| Compound | Space group | Case | Method | Result |
|---|---|---|---|---|
| TaPtSe4 | P-3m1 | neutral Ta interstitial, 24-atom cell | rev-vdW-DF2 | electronic density of states near the Fermi level (within about 0.4 eV) 0.445 states/eV per atom |
| Ru$_{3}$Cu$_{4}$Al$_{3}$ | No. 6 | - | MS2 | electronic density of states near the Fermi level (within about 0.4 eV) 0.561 states/eV per atom |
| VW$_{2}$NbS$_{8}$ | No. 25 | Cl$_{\mathrm{S}}$ (site 3 of 4), 1 in 16 | vdW-DF | electronic density of states near the Fermi level (within about 0.4 eV) 0.389 states/eV per atom; spin polarization near the Fermi level -10.16 % |
| Si$_{7}$C | No. 215 | - | LDA | electronic density of states near the Fermi level (within about 0.4 eV) 0.090 states/eV per atom; ω$_{max}$(Γ) of the simulation cell 604.3 cm-1; enthalpy of mixing ΔH$_{mix}$ with respect to pure Fd$\bar{3}$m carbon and Fd$\bar{3}$m silicon 178.4 meV atom⁻¹ |